DFT results

| Compound | Case | Theory | Remark | Relaxation volume ΔV_rel of the 0 charge state [Å3] |
|---|---|---|---|---|
| beta-SiC | point defect Co_i, in the lowest form on its migration path | HSE06 hybrid DFT | not checked against measurements | 8.5 |